Calculated properties

Formula & Space group & Method & (ρλ)_ab [10⁻¹⁶ Ω m²] & (ρλ)_c [10⁻¹⁶ Ω m²] \\
\hline
PtPd & I4$_1$/amd & r²SCAN & 4.711 & 5.681 \\